Simulation summary

Crystal & Case & Functional & Remark & Core-level N 1s binding-energy shift (relative to N bonded to 2 C and Ta in gaseous Ta(NMe2)5, the mean over its unlike such atoms) [eV] \\
\hline
(101) surface of α-cristobalite SiO$_2$ with a single-silanol density of 4.9 nm⁻² & N atom (in C10H31N5Ta; bonded to 2 C and Ta; one of 4 alike) of reacted Ta(NMe2)5 (turned into C10H31N5Ta (with H from the slab, on O)), coverage 0.61 per nm² & PBEsol ΔSCF on r2SCAN+rVV10 geometries & not checked against measurements; other products may be lower & 0.33 \\